Simulation summary

formula; space group; case; method; V/N [A^3/atom]
Ta7Ni; Im-3m; +2.25% biaxial strain in the (110) plane; PBEsol; 17
FeCoPt; P6₃/mmc, #194; at 1.5 GPa; EAM (force field); 12
C₁₈H₁₆Cl₂N₄O₂Se₂; P-1, #2; -; r²SCAN+D3(BJ); 11
CaN₆; Fddd, #70; -1.2% (100) biaxial strain; SevenNet-0 (machine-learned potential); 13
Y₃ZrAs₄; Cmmm, #65; -; HSE06; 23
In3Al3P4As2; P3m1; +2% biaxial strain in the (0001) plane; r²SCAN; 25
InAl₆P₇; R3m, #160; -; MACE-MPA-0 (machine-learned potential); 21
Ba₂HgAsBi; Cmc2₁, #36; -; MACE-MPA-0 (machine-learned potential); 37
Ti₄CoHg; P4/mmm, #123; -; WC; 16
In3Bi3Te5Se; Cm; -; PET-OMAD-S (machine-learned potential); 32
Y₃CuSe₆; P-1, #2; uniaxial strain ε = +2% along [001]; PET-MAD-S 1.6 (machine-learned potential); 26
Hf3Co2Ir2Si5; Pmm2; -; PBEsol; 16